{"compound": "CsLaSTe(11-20) slab", "space_group": "R3m", "system": "11.2 Å thick film", "method": "HSE06", "electron affinity [eV]": 1.98}
{"compound": "wolframite-type ScTaO4", "space_group": "P2/c", "system": "(110) surface, 11.0 Å film", "method": "HSE03", "electron affinity [eV]": 2.67}
{"compound": "zinc-blende BAs(110) slab", "system": "16.9 Å thick film", "method": "PBEsol", "electron affinity [eV]": 4.87}
{"compound": "Cu2ZnGeS2Se2(110) slab", "space_group": "Pmn2_1", "system": "10.0 Å thick film", "method": "WC", "electron affinity [eV]": 4.07}
{"compound": "Mg2MnCl6", "system": "oxygen substitutional on chlorine (O_Cl) (next to 1 Mg and 2 Mn) in a sheet, 1-in-18 replacement", "method": "PBEsol", "electron affinity [eV]": 5.53}
{"compound": "Ce2N2Se(10-11) slab", "space_group": "P-3m1", "system": "15.1 Å thick film", "method": "TASK", "electron affinity [eV]": 0.92}
{"compound": "FeAsO4(100) slab", "space_group": "Pmn2_1", "system": "5.8 Å thick film", "method": "HSE06", "remark": "not the ground state", "electron affinity [eV]": 5.73}
{"compound": "Bi2O2S(001) slab", "space_group": "Pnnm", "system": "7.6 Å thick film", "method": "LDA", "electron affinity [eV]": 3.60}
{"compound": "Cu2HgGeS3Se(010) slab", "space_group": "Cm", "system": "7.8 Å thick film", "method": "r2SCAN", "electron affinity [eV]": 4.47}
{"compound": "Mg3Hg2Se5", "space_group": "I-4m2", "system": "(100) surface, 6.4 Å film", "method": "BLYP+D3(BJ)", "electron affinity [eV]": 3.69}
{"compound": "MgHg2SSe2", "space_group": "Cmc21", "system": "(010) surface, 10.9 Å film", "method": "HSE06", "electron affinity [eV]": 4.38}
{"compound": "HfS2", "system": "titanium substitutional on hafnium (Ti_Hf) in a sheet, Ti doping level: 11.1%", "method": "r2SCAN", "electron affinity [eV]": 5.35}
{"compound": "BaWN3", "space_group": "C2/m", "system": "(010) surface, 5.8 Å film", "method": "vdW-DF-cx", "electron affinity [eV]": 1.53}
{"compound": "SbSeO", "space_group": "C2", "system": "sheet, 4 layers", "method": "rVV10", "electron affinity [eV]": 4.05}
{"compound": "ordered In0.8Al0.2As0.4Sb0.6(100) slab", "space_group": "Imm2", "system": "4.4 Å thick film", "method": "HSE06", "electron affinity [eV]": 3.54}
{"compound": "CuPS(010) slab", "space_group": "Pnma", "system": "7.1 Å thick film", "method": "r²SCAN+rVV10", "electron affinity [eV]": 5.30}
{"compound": "HfSn3S5Se3", "space_group": "Pm", "system": "two-dimensional (2D) nanosheet, number of layers: 1", "method": "HSE06+D3", "electron affinity [eV]": 5.48}
{"compound": "IrSF", "space_group": "P3m1", "system": "two-dimensional (2D) nanosheet, 2-layer-thick film", "method": "MS2", "remark": "doubtful", "electron affinity [eV]": 3.85}
{"compound": "NaBeP(11-20) slab", "space_group": "P-6m2", "system": "20.1 Å thick film", "method": "r2SCAN", "electron affinity [eV]": 3.29}
{"compound": "BiSbSeTe2", "system": "two-dimensional (2D) nanosheet", "method": "HSE06", "remark": "doubtful", "electron affinity [eV]": 4.33}
{"compound": "InGa2TeSe2", "space_group": "Cm", "system": "two-dimensional (2D) nanosheet, 2-layer-thick film", "method": "r²SCAN+D3(BJ)-ATM", "remark": "doubtful", "electron affinity [eV]": 3.85}
{"compound": "ordered In0.75Ga0.25Te0.5Se0.5", "system": "two-dimensional (2D) nanosheet", "method": "PBEsol", "remark": "doubtful", "electron affinity [eV]": 4.39}
{"compound": "Ca3N2", "space_group": "P-3m1", "system": "(11-20) surface, 11.5 Å film", "method": "MVS", "electron affinity [eV]": 1.55}
{"compound": "Pt3S2Te4", "system": "two-dimensional (2D) nanosheet", "method": "SCAN", "electron affinity [eV]": 4.26}
{"compound": "Pb2Sn2HgS5(010) slab", "space_group": "Cm", "system": "8.3 Å thick film", "method": "LDA", "electron affinity [eV]": 3.51}
{"compound": "In2AlN3(100) slab", "space_group": "I-4m2", "system": "8.4 Å thick film", "method": "LDA", "electron affinity [eV]": 4.92}
{"compound": "MgCu2Se2", "system": "(11-20) slab, thickness: approx. 8 Å, indexing: ordered cell", "method": "PBEsol", "electron affinity [eV]": 4.11}
{"compound": "La2CoAlO6(11-20) slab", "space_group": "R-3", "system": "10.7 Å thick film", "method": "HISS", "electron affinity [eV]": 3.45}
{"compound": "ordered Tl2S0.5Se0.5(010) slab", "space_group": "C2/m", "system": "4.4 Å thick film", "method": "r2SCAN", "electron affinity [eV]": 3.08}
{"compound": "HfSn2S3Se3", "system": "two-dimensional (2D) nanosheet", "method": "r²SCAN+rVV10", "remark": "doubtful", "electron affinity [eV]": 5.50}
{"compound": "Na2ZnSiSe4(100) slab", "space_group": "I-4", "system": "16.6 Å thick film", "method": "PBEsol", "electron affinity [eV]": 3.58}
{"compound": "CsZnBr3(110) slab", "space_group": "C2/m", "system": "7.7 Å thick film", "method": "PBEsol", "electron affinity [eV]": 2.42}